Relaxed structures from a DFT study of interstitial Li at the C core of the 30° Shockley partial in SiC (F-43m)

They can include metastable forms and reference structures, such as a clean host or a free molecule. Learned potentials proposed many of the starting structures, and made any amorphous part.

The defect in the dipole's cell (C288LiSi288, charge -1), relaxed in r2SCAN:
577
Lattice="16.4965 -15.1155 0.7512 15.6266 15.1155 -0.6638 0 0 12.3218" pbc="T T T"
C 9.609 7.23 -0.272
Si 20.343 5.355 -0.167
C 20.324 7.235 -0.173
Si 11.405 7.854 -0.188
Si 22.094 7.881 -0.229
C 11.423 9.749 -0.168
C 16.856 2.199 -0.054
Si 13.266 2.822 -0.089
Si 18.619 2.834 -0.08
C 13.223 4.711 -0.141
C 18.575 4.718 -0.124
Si 15.004 5.338 -0.121
C 14.989 7.226 -0.132
Si 16.77 7.855 -0.128
C 16.777 9.742 -0.103
Si 13.22 10.372 -0.107
Si 18.558 10.372 -0.123
C 18.593 12.257 -0.072
Si 11.587 0.304 0.047
Si 16.936 0.313 0.03
C 13.266 12.262 -0.036
Si 15.067 12.899 -0.016
C 9.843 -0.326 0.129
Si 9.964 -2.224 0.223
Si 20.634 -2.187 0.179
C 22.52 -5.333 0.318
C 8.192 -2.854 0.34
C 24.321 -2.76 0.334
Li 7.88 -0.83 0.279
Si 8.221 -4.722 0.362
Si 24.315 -4.682 0.388
C 6.456 -5.366 0.452
Si 4.753 -2.218 0.549
Si 26.148 -2.173 0.653
C 4.841 -0.332 0.657
Si 3.111 0.307 0.735
C 31.674 -0.321 0.849
Si 29.925 0.318 0.899
C 3.246 2.205 0.912
C 26.301 -0.285 0.955
Si 5.07 2.805 0.975
Si 26.523 2.896 1.136
C 5.101 4.71 1.055
C 26.546 4.767 1.166
Si 6.905 5.314 1.189
Si 8.708 7.872 1.241
C 8.785 2.168 1.348
C 24.751 2.35 1.256
C 10.528 4.708 1.332
Si 22.995 5.397 1.285
C 22.983 7.265 1.292
Si 10.564 2.815 1.395
Si 21.273 2.85 1.4
C 15.905 4.713 1.427
C 21.237 4.733 1.364
Si 12.315 5.336 1.383
Si 17.679 5.343 1.417
C 12.306 7.228 1.366
C 17.659 7.226 1.408
Si 14.094 7.854 1.406
Si 19.434 7.858 1.38
C 14.107 9.744 1.433
C 19.431 9.736 1.404
Si 15.896 10.373 1.448
C 23.088 -0.308 1.49
C 14.182 2.197 1.472
C 19.518 2.208 1.465
Si 15.952 2.827 1.473
C 15.937 12.263 1.508
Si 17.731 12.901 1.495
C 12.515 -0.323 1.604
C 17.848 -0.316 1.582
Si 14.272 0.31 1.572
Si 19.602 0.323 1.55
Si 24.726 0.531 1.591
C 14.399 -12.901 1.693
Si 16.185 -12.272 1.673
C 16.231 -10.381 1.731
Si 18.019 -9.755 1.743
C 14.449 -5.346 1.749
Si 16.222 -4.718 1.737
C 16.176 -2.833 1.686
Si 12.602 -2.206 1.698
Si 17.944 -2.201 1.683
Si 12.691 -9.735 1.777
C 12.693 -7.855 1.793
C 18.033 -7.863 1.765
Si 14.467 -7.23 1.764
Si 19.821 -7.24 1.8
C 19.812 -5.346 1.781
Si 10.883 -4.725 1.806
Si 21.599 -4.712 1.829
C 10.847 -2.847 1.767
C 21.558 -2.822 1.764
Si 23.334 -2.158 1.785
Si 8.985 0.326 1.77
C 23.416 -7.886 1.919
Si 9.132 -7.228 1.883
C 9.115 -5.352 1.887
C 25.22 -5.33 1.965
Si 5.577 -4.75 2.021
Si 7.334 -2.259 2.026
Si 27.025 -4.726 2.112
C 5.58 -2.885 2.073
C 7.395 -0.451 2.082
C 27.064 -2.833 2.188
Si 28.883 -2.215 2.263
C 2.204 -0.321 2.268
Si 0.452 0.315 2.32
Si 5.795 0.283 2.252
C 29.025 -0.321 2.416
Si 27.294 0.324 2.504
C 5.964 2.182 2.527
C 27.377 2.225 2.645
Si 25.661 5.391 2.725
Si 7.796 2.753 2.797
Si 23.891 2.952 2.824
C 7.808 4.675 2.773
C 23.877 4.803 2.813
Si 9.603 5.32 2.844
C 9.608 7.231 2.81
C 22.164 2.227 2.94
C 13.224 4.71 2.94
Si 20.344 5.353 2.913
C 14.988 7.226 2.949
C 20.325 7.232 2.908
Si 11.403 7.855 2.892
Si 22.096 7.871 2.853
C 11.42 9.752 2.914
Si 22.225 0.335 3.04
C 11.497 2.184 2.973
C 16.86 2.2 3.024
Si 13.271 2.822 2.994
Si 18.621 2.834 2.999
C 18.576 4.718 2.956
Si 15.004 5.338 2.96
Si 16.77 7.855 2.953
C 16.775 9.742 2.979
Si 13.216 10.373 2.975
Si 18.556 10.372 2.961
C 13.258 12.265 3.046
C 18.585 12.259 3.018
C 15.194 -0.318 3.122
C 20.488 -0.308 3.118
Si 16.946 0.314 3.106
Si 15.059 12.9 3.064
C 17.059 -12.904 3.2
Si 18.86 -12.279 3.212
C 13.513 -2.839 3.238
C 18.857 -2.831 3.248
Si 15.273 -2.204 3.212
Si 11.641 0.297 3.156
Si 13.528 -12.265 3.252
C 13.567 -10.376 3.301
C 18.906 -10.384 3.282
Si 20.705 -9.767 3.338
Si 15.348 -9.749 3.28
C 15.356 -7.86 3.3
Si 11.803 -7.233 3.343
Si 17.137 -7.234 3.301
C 11.787 -5.357 3.331
C 17.123 -5.346 3.286
Si 13.553 -4.721 3.288
Si 18.903 -4.719 3.303
Si 9.969 -2.229 3.329
Si 20.63 -2.193 3.264
C 9.912 -0.352 3.274
C 10.031 -7.86 3.398
C 20.722 -7.866 3.355
Si 22.517 -7.241 3.431
C 22.522 -5.329 3.398
C 24.33 -2.749 3.41
C 6.462 -5.377 3.539
Si 8.239 -4.762 3.469
Si 24.317 -4.678 3.467
C 8.231 -2.897 3.506
Si 4.742 -2.222 3.647
Si 26.177 -2.185 3.73
C 4.852 -0.332 3.776
Si 3.108 0.309 3.835
C 31.655 -0.32 3.927
C 26.415 -0.317 4.046
Si 29.906 0.318 3.985
Si 24.772 0.529 3.955
C 3.243 2.208 3.998
Si 5.061 2.817 4.06
C 5.098 4.716 4.14
Si 26.537 2.902 4.219
C 26.551 4.769 4.244
C 24.78 2.343 4.341
Si 6.902 5.321 4.271
Si 8.706 7.873 4.322
C 8.753 2.12 4.415
C 10.518 4.69 4.412
C 21.235 4.73 4.445
Si 22.994 5.391 4.373
C 12.302 7.222 4.445
C 22.986 7.254 4.375
C 19.515 2.207 4.545
Si 10.552 2.788 4.473
Si 21.269 2.849 4.484
C 15.908 4.713 4.507
Si 12.309 5.328 4.463
Si 17.68 5.343 4.497
C 17.659 7.225 4.488
Si 14.091 7.85 4.486
Si 19.434 7.853 4.461
C 14.103 9.74 4.512
C 19.429 9.731 4.485
Si 15.89 10.371 4.528
C 23.196 -0.272 4.596
Si 19.592 0.322 4.639
C 14.194 2.197 4.552
Si 15.959 2.829 4.553
C 15.925 12.26 4.587
Si 17.711 12.901 4.576
C 12.577 -0.33 4.683
C 17.842 -0.316 4.665
Si 14.308 0.311 4.653
C 14.392 -12.901 4.774
Si 16.18 -12.271 4.753
C 16.228 -10.379 4.811
Si 18.017 -9.753 4.824
C 18.032 -7.86 4.845
Si 14.467 -7.23 4.844
C 14.45 -5.347 4.83
Si 16.222 -4.718 4.818
C 10.883 -2.871 4.841
C 16.177 -2.833 4.767
C 21.574 -2.808 4.844
Si 12.628 -2.215 4.777
Si 17.943 -2.201 4.765
Si 8.924 0.24 4.803
Si 12.694 -9.734 4.857
C 12.694 -7.856 4.874
Si 19.822 -7.237 4.882
C 19.815 -5.341 4.862
Si 10.899 -4.747 4.883
Si 21.604 -4.704 4.91
Si 23.363 -2.14 4.873
C 23.414 -7.882 5.001
Si 9.144 -7.263 4.959
C 9.144 -5.412 4.961
C 25.217 -5.329 5.045
Si 5.576 -4.763 5.102
Si 7.347 -2.307 5.101
Si 27.022 -4.727 5.197
C 5.577 -2.898 5.154
C 27.057 -2.833 5.281
C 2.17 -0.32 5.342
Si 28.873 -2.209 5.35
Si 0.432 0.317 5.394
Si 5.705 0.282 5.384
C 28.998 -0.314 5.516
Si 27.246 0.338 5.602
C 5.951 2.175 5.61
C 7.338 -0.499 5.677
C 27.374 2.232 5.731
C 7.806 4.669 5.848
Si 25.661 5.378 5.809
Si 7.796 2.747 5.871
Si 23.896 2.906 5.893
C 23.882 4.775 5.889
Si 9.602 5.317 5.922
C 9.606 7.228 5.888
Si 22.095 7.861 5.932
C 11.506 2.182 6.045
C 22.161 2.226 6.016
C 13.225 4.71 6.019
C 18.575 4.716 6.037
Si 15.005 5.338 6.039
Si 20.343 5.35 5.994
C 14.987 7.225 6.029
C 20.324 7.227 5.988
Si 11.402 7.852 5.972
Si 16.768 7.853 6.033
C 11.42 9.747 5.993
Si 18.549 10.367 6.039
Si 22.258 0.344 6.104
C 16.861 2.2 6.107
Si 13.276 2.823 6.069
Si 18.622 2.834 6.081
C 16.77 9.738 6.058
Si 13.215 10.37 6.054
C 13.258 12.261 6.124
C 18.565 12.251 6.093
Si 15.054 12.899 6.144
C 15.201 -0.319 6.213
C 20.503 -0.303 6.183
Si 11.676 0.294 6.197
Si 16.95 0.314 6.193
C 17.052 -12.901 6.28
Si 13.525 -12.265 6.336
Si 18.852 -12.274 6.295
C 13.521 -2.841 6.325
C 18.859 -2.829 6.328
Si 15.278 -2.204 6.297
Si 20.633 -2.187 6.34
C 9.982 -0.37 6.259
C 13.566 -10.375 6.384
C 18.902 -10.381 6.363
Si 20.702 -9.768 6.422
Si 15.346 -9.748 6.362
C 15.355 -7.859 6.381
C 20.72 -7.867 6.438
Si 11.804 -7.239 6.427
Si 17.137 -7.233 6.382
C 11.791 -5.363 6.418
C 17.123 -5.345 6.367
Si 13.556 -4.723 6.372
Si 18.904 -4.717 6.384
Si 9.998 -2.258 6.381
C 10.034 -7.874 6.486
Si 22.514 -7.241 6.513
C 22.519 -5.331 6.48
Si 8.263 -4.827 6.521
Si 24.314 -4.681 6.549
C 8.284 -3.008 6.512
C 24.32 -2.759 6.495
C 6.467 -5.392 6.613
Si 4.708 -2.225 6.715
Si 26.148 -2.173 6.814
C 4.733 -0.335 6.845
Si 3.041 0.316 6.917
C 31.654 -0.321 7.005
C 26.301 -0.284 7.116
Si 29.913 0.319 7.057
C 3.229 2.211 7.08
Si 5.059 2.805 7.147
C 5.097 4.708 7.224
Si 26.523 2.894 7.299
C 26.546 4.764 7.332
C 7.374 -0.515 7.421
C 24.751 2.349 7.418
Si 6.903 5.315 7.351
Si 22.996 5.387 7.446
Si 8.707 7.871 7.402
C 8.788 2.14 7.474
Si 10.568 2.804 7.544
C 10.527 4.7 7.489
C 21.237 4.728 7.525
Si 12.314 5.333 7.542
C 12.304 7.225 7.526
C 22.987 7.25 7.453
Si 19.434 7.854 7.539
C 14.19 2.197 7.633
C 19.518 2.206 7.627
Si 15.956 2.828 7.634
Si 21.273 2.847 7.562
C 15.907 4.713 7.587
Si 17.68 5.343 7.577
C 17.659 7.225 7.568
Si 14.091 7.852 7.566
C 14.102 9.741 7.593
C 19.431 9.733 7.56
Si 15.888 10.37 7.608
C 17.85 -0.316 7.749
C 23.087 -0.308 7.652
Si 9.012 0.256 7.709
Si 14.297 0.31 7.737
Si 19.603 0.322 7.714
C 15.919 12.259 7.669
Si 17.703 12.899 7.655
Si 16.177 -12.269 7.835
Si 17.946 -2.201 7.847
C 12.557 -0.327 7.765
Si 24.726 0.53 7.754
C 14.392 -12.9 7.854
C 16.227 -10.378 7.893
Si 18.015 -9.752 7.906
Si 12.691 -9.737 7.941
C 18.03 -7.861 7.927
Si 14.466 -7.23 7.927
C 14.45 -5.347 7.915
C 19.811 -5.345 7.943
Si 16.222 -4.718 7.901
C 10.88 -2.867 7.922
C 16.179 -2.833 7.852
C 21.557 -2.821 7.926
Si 12.624 -2.212 7.858
Si 23.334 -2.158 7.947
C 12.693 -7.857 7.96
Si 9.145 -7.267 8.046
Si 19.819 -7.238 7.964
C 9.145 -5.416 8.046
Si 10.898 -4.745 7.966
Si 21.598 -4.712 7.991
Si 7.373 -2.317 7.988
C 23.414 -7.885 8.08
C 25.218 -5.33 8.125
Si 5.58 -4.758 8.17
C 5.59 -2.889 8.202
Si 27.024 -4.727 8.273
C 27.062 -2.833 8.35
Si 5.807 0.243 8.329
Si 28.88 -2.216 8.425
C 2.143 -0.323 8.428
Si 0.416 0.318 8.482
C 29.022 -0.322 8.58
Si 27.293 0.324 8.668
C 5.992 2.143 8.675
C 27.375 2.225 8.809
Si 7.818 2.744 8.938
C 7.813 4.667 8.923
Si 25.661 5.39 8.896
Si 23.891 2.951 8.987
C 23.877 4.803 8.977
Si 9.607 5.32 9.001
C 9.608 7.23 8.968
Si 22.096 7.867 9.009
C 11.497 2.187 9.124
C 22.164 2.227 9.103
C 13.224 4.71 9.099
C 18.575 4.717 9.117
Si 15.004 5.338 9.12
Si 20.343 5.352 9.073
C 14.988 7.225 9.109
C 20.324 7.23 9.067
Si 11.403 7.855 9.053
Si 16.769 7.854 9.113
C 16.773 9.739 9.136
C 11.419 9.752 9.075
Si 13.215 10.372 9.137
Si 18.553 10.369 9.115
Si 22.225 0.334 9.203
C 16.858 2.199 9.187
Si 13.271 2.822 9.15
Si 18.62 2.833 9.161
C 13.256 12.264 9.209
C 18.576 12.253 9.162
Si 15.056 12.899 9.228
C 9.882 -0.352 9.301
C 15.189 -0.318 9.296
C 20.489 -0.308 9.281
Si 11.622 0.3 9.268
Si 16.944 0.314 9.274
C 17.048 -12.901 9.363
Si 13.526 -12.265 9.415
Si 18.85 -12.273 9.377
C 18.901 -10.38 9.445
Si 15.346 -9.748 9.443
C 17.123 -5.345 9.45
C 13.513 -2.837 9.409
C 18.857 -2.831 9.412
Si 9.967 -2.233 9.442
Si 15.273 -2.203 9.38
Si 20.63 -2.193 9.427
C 13.566 -10.375 9.466
Si 20.702 -9.769 9.503
C 15.355 -7.86 9.464
C 20.721 -7.867 9.518
Si 11.802 -7.232 9.512
Si 17.137 -7.234 9.464
C 11.787 -5.354 9.504
Si 13.553 -4.719 9.456
Si 18.903 -4.719 9.466
C 8.242 -2.924 9.524
C 10.032 -7.861 9.576
Si 22.516 -7.242 9.593
C 22.521 -5.33 9.56
Si 8.245 -4.78 9.579
Si 24.317 -4.679 9.628
C 24.329 -2.749 9.572
C 6.463 -5.382 9.687
Si 4.728 -2.224 9.773
Si 26.177 -2.186 9.893
C 4.803 -0.339 9.857
Si 3.083 0.309 9.96
C 31.648 -0.321 10.098
Si 24.773 0.529 10.119
C 26.416 -0.317 10.21
Si 29.903 0.318 10.152
C 3.244 2.205 10.15
Si 5.076 2.794 10.214
C 5.103 4.702 10.295
Si 26.537 2.904 10.384
C 26.551 4.772 10.413
Si 6.908 5.309 10.429
C 24.78 2.344 10.504
Si 22.993 5.399 10.535
C 22.983 7.265 10.538
Si 8.708 7.871 10.482
C 8.78 2.159 10.554
Si 10.562 2.808 10.628
Si 21.269 2.851 10.646
C 10.527 4.703 10.57
C 21.235 4.734 10.606
Si 12.314 5.334 10.623
C 12.305 7.226 10.606
C 17.658 7.224 10.648
Si 14.094 7.853 10.646
Si 19.433 7.854 10.619
C 19.427 9.73 10.639
C 14.182 2.197 10.714
C 19.514 2.208 10.707
Si 15.952 2.826 10.715
C 15.905 4.712 10.668
Si 17.679 5.342 10.657
C 14.107 9.743 10.673
Si 15.895 10.372 10.688
C 15.935 12.261 10.748
Si 17.727 12.9 10.733
C 12.511 -0.321 10.842
C 17.84 -0.316 10.83
C 23.197 -0.271 10.758
Si 8.924 0.284 10.77
Si 14.271 0.311 10.815
Si 19.59 0.323 10.802
C 14.39 -12.901 10.937
Si 16.177 -12.271 10.917
C 16.174 -2.833 10.933
Si 12.604 -2.205 10.936
Si 17.941 -2.201 10.928
C 7.313 -0.489 10.858
C 16.228 -10.379 10.974
Si 18.017 -9.752 10.987
Si 12.694 -9.732 11.023
C 12.694 -7.853 11.041
C 18.032 -7.86 11.008
Si 14.467 -7.229 11.008
Si 19.822 -7.237 11.044
C 14.448 -5.345 10.996
C 19.816 -5.341 11.023
Si 10.884 -4.725 11.045
Si 16.221 -4.718 10.982
C 10.85 -2.844 10.997
C 21.575 -2.808 11.005
Si 7.314 -2.3 11.019
Si 23.363 -2.14 11.035
Si 9.133 -7.232 11.128
C 9.118 -5.36 11.128
Si 21.605 -4.705 11.071
C 23.416 -7.889 11.16
C 25.218 -5.33 11.206
Si 5.571 -4.759 11.249
C 5.568 -2.901 11.274
Si 27.023 -4.727 11.359
C 27.058 -2.834 11.443
Si 5.772 0.266 11.419
Si 28.875 -2.209 11.514
C 2.193 -0.322 11.499
Si 0.448 0.315 11.557
C 29 -0.315 11.683
Si 27.248 0.337 11.767
C 5.978 2.16 11.761
C 27.376 2.231 11.893
Si 7.813 2.738 12.029
C 7.814 4.665 12.01
Si 25.657 5.393 11.972
Si 23.896 2.911 12.055
C 23.881 4.783 12.051
Si 9.607 5.32 12.084
C 11.49 2.191 12.21
C 22.161 2.229 12.177
C 20.504 -0.302 12.343
Si 22.258 0.346 12.265
C 17.058 -12.903 12.439
C 15.178 -0.318 12.37
Si 13.526 -12.265 12.498
Si 18.861 -12.279 12.452
C 13.568 -10.376 12.546
C 18.906 -10.384 12.523
Si 15.348 -9.749 12.524
C 15.357 -7.86 12.543
Si 17.138 -7.234 12.544
C 17.124 -5.345 12.529
Si 13.548 -4.717 12.533
Si 18.905 -4.718 12.545
C 13.502 -2.834 12.485
C 18.86 -2.829 12.488
Si 15.265 -2.203 12.457
Si 20.706 -9.772 12.578
C 20.722 -7.869 12.595
C 10.025 -7.849 12.65
Si 11.799 -7.226 12.589
C 11.778 -5.347 12.579
Si 22.517 -7.244 12.672
